At the DFT (PBEsol) level, Cd4Zn2Se3STe2 in C2 shows a mean atomic volume of 27.4 A^3/atom.
According to HSE06 hybrid DFT, ordered BaAl1.5In0.5Se2Te2 in Pm (remark: doubtful: it includes the strain energy of another functional's geometry) has a BaAl2Se2Te2–BaIn2Se2Te2 mixing energy (Cccm endmembers as reference) of 5.347 meV atom⁻¹.
At the PET-OMat-S (machine-learned potential) level, ordered CuGaSe1.5S0.5 in C2 shows a polycrystalline transverse sound velocity of 2.387 km s⁻¹ and a θD from the mean sound velocity of 284.7 K.
According to HSE06 hybrid DFT, WMoSi3C5 in R3m has a ΔEf of 0.24 eV atom⁻¹.